1. a-Si<sub>3</sub>N<sub>4</sub> slab terminated by NH<sub>2</sub> (4.3 nm⁻²) and NH (4.3 nm⁻²), reaction Mo(cht)(CO)3 → Mo(cht)(CO)2* + CO (Mo(cht)(CO)3 = tricarbonyl(cycloheptatriene)molybdenum) at a full inhibitor layer of butanal (bound by butanal → C4H8O*; 0.9 per nm²), cell footprint 1.16 nm²: ωB97M-V//r2SCAN+rVV10 (remark: not checked against measurements; an unconfirmed saddle; its edge-sharing tetrahedra may be unusually reactive; one patch of a glass that a learned potential made; the slab has a lower form) E<sub>TS</sub> relative to the separated reactants 0.45 eV, activation energy from the adsorbed state 1.43 eV, ΔE<sub>TS</sub>, inhibited minus uninhibited surface, each at its best site -0.09 eV
2. bare (0001) face of ruthenium, reaction [C2H3O2]* + MoCl5 → Cl* + [C2H3O2]MoCl4* at a full inhibitor layer of acetic acid (bound by AcOH → C2H3O2* + ½ H2; 7.6 per nm²), less one molecule per cell,, cell footprint 1.57 nm²: optB88-vdW//r2SCAN+rVV10 (remark: not checked against measurements; from a constrained structure, not a true saddle; the top may be a constrained point on the way into the layer) E<sub>TS</sub> relative to the separated reactants -0.71 eV
3. amorphous Al<sub>2</sub>O<sub>3</sub> film surface with an areal OH density of 7.2/nm², reaction CoCp(CO)2 → Co(CO)2* + C5H5* (CoCp(CO)2 = dicarbonyl(cyclopentadienyl)cobalt), cell footprint 1.11 nm²: HSE06-D3(BJ)//r2SCAN+rVV10 (remark: r2SCAN+rVV10 missed its lab check on barriers; a higher saddle may lie on the way; one patch of a glass that a learned potential made; other bonds change too; the saddle covers only part of the step; the slab has a lower form) E<sub>TS</sub> relative to the separated reactants 1.18 eV
4. pristine TiN(100), reaction MoCl5 → MoCl4* + Cl* at a full inhibitor layer of 1-hexyne (bound by BuCCH → C6H9* + ½ H2; 5.6 per nm²), less one molecule per cell,, cell footprint 1.78 nm²: rev-vdW-DF2//r2SCAN+rVV10 (remark: not checked against measurements; from a constrained structure, not a true saddle; the inhibitors move aside, over an unknown barrier; the top may be a constrained point on the way into the layer) E<sub>TS</sub> relative to the separated reactants -0.71 eV, ΔE<sub>TS</sub>, inhibited minus uninhibited surface, each at its best site 4.12 eV
5. amorphous SiO<sub>2</sub> film surface with an areal OH density of 4.1/nm², reaction O-H* + MoOF4 → O-MoOF3* + HF at a full inhibitor layer of bis(dimethylamino)dimethylsilane (bound by SiMe2(NMe2)2 + H* → SiC4H12N* + C2H7N; 2.1 per nm²), cell footprint 1.45 nm²: r2SCAN+rVV10 (remark: not checked against measurements; one patch of a glass that a learned potential made; the slab has a lower form) E<sub>TS</sub> relative to the separated reactants 0.02 eV, activation energy from the adsorbed state 1.13 eV, ΔE<sub>TS</sub>, inhibited minus uninhibited surface, each at its best site 0.61 eV, energy change of reaction from isolated reactants to adsorbed products -0.17 eV, ΔE<sub>rxn</sub> (separated reactants → separated products) 0.04 eV
6. bare (111) face of copper, reaction HfCp(NMe2)3 → Hf(C5H5)(NMe2)2* + NMe2* (HfCp(NMe2)3 = (cyclopentadienyl)tris(dimethylamido)hafnium) at a full inhibitor layer of butylamine (bound by BuNH2 → C4H10N* + ½ H2; 6.1 per nm²), cell footprint 1.48 nm²: optB88-vdW//r2SCAN+rVV10 (remark: not checked against measurements; a surface atom is drawn up, over an unknown barrier; an inhibitor lifts off the surface, over an unknown barrier; from a constrained structure, not a true saddle; includes a rearrangement of the surface) E<sub>TS</sub> relative to the separated reactants 1.92 eV, activation energy from the adsorbed state 2.58 eV, ΔE<sub>TS</sub>, inhibited minus uninhibited surface, each at its best site 2.31 eV
7. bare (110) face of tungsten, reaction Hf(NMe2)4 → C8H23HfN4* + H* (by C-H scission; Hf(NMe2)4 = tetrakis(dimethylamido)hafnium) at a full inhibitor layer of acetylacetone (enol) (bound by Hacac → C5H7O2* + ½ H2; 2.7 per nm²), cell footprint 1.48 nm²: rev-vdW-DF2//r2SCAN+rVV10 (remark: not checked against measurements; an unconfirmed saddle) E<sub>TS</sub> relative to the separated reactants 1.19 eV, activation energy from the adsorbed state 1.83 eV, ΔE<sub>TS</sub>, inhibited minus uninhibited surface, each at its best site 4.23 eV
8. amorphous Ta2O5, reaction Ta-O + H2 → Ta-H + H-O of one molecule with one Ta-O bond, at one 2.02 Å bond picked as typical, with the attacked Ta bonded to 6 O, and the leaving O to 2 Ta at an angle of 167° to the bond: rev-vdW-DF2 on r2SCAN+rVV10 geometries (remark: barely checked against measurements; a learned potential made the glass; probably about 0.2 eV too low, to judge by coupled cluster on molecules; the search is unsure in glasses with a metal; reducing the cations instead may be far more favourable; the attacked bond doesn't fully break; a higher saddle may lie on the way) TS energy (relative to the isolated molecule and bare glass) 2.36 eV, E<sub>TS</sub> − E(lowest state of the molecule beside the bond) 2.36 eV